Sb/Cu(100) (single adatom) by transition-state theory on PBEsol with r²SCAN+rVV10's prefactor (remark: the same calculation in r2SCAN+rVV10 missed its lab check on barriers; the prefactor is assumed, and may be tenfold off) -> surface exchange rate per path for the adatom at 25 °C 0.00010 s⁻¹, surface exchange rate per path for the adatom at 100 °C 0.21 s⁻¹, surface exchange rate per path for the adatom at 250 °C 1200 s⁻¹, surface exchange rate per path for the adatom at 400 °C 140000 s⁻¹